Simulation summary

ωB97M-V/SMD//B3LYP-D4 predicts that the aqueous cleavage of the Si-O bond of SiF3-OSi(OH)2F (a cluster model of SiO2) by H3PO4 (3 further explicit waters, etchant at 1 mol/L, associative path) (remark: this method missed its lab check; the change with temperature is unreliable) has a ΔG‡ at 80 °C (maximum rise in G from the reactants or any prior minimum) of 49.7 kJ/mol, a log10 of the Eyring rate constant per bond (s⁻¹) at 80 °C and 1 M etchant of 5.5, a ΔG‡ at 160 °C (maximum rise in G from the reactants or any prior minimum) of 68.8 kJ/mol and a log10 of the Eyring rate constant per bond (s⁻¹) at 160 °C and 1 M etchant of 4.7. ωB97M-V/SMD//B3LYP-D4 predicts that Si-O bond cleavage in Si(OH)3-OH by HF in aqueous solution (3 further explicit waters, etchant at 1 mol/L, associative path) (remark: this method missed its lab check; the change with temperature is unreliable) has a ΔG‡ at 80 °C (maximum rise in G from the reactants or any prior minimum) of 74.7 kJ/mol and a log10 of the Eyring rate constant per bond (s⁻¹) at 80 °C and 1 M etchant of 1.8.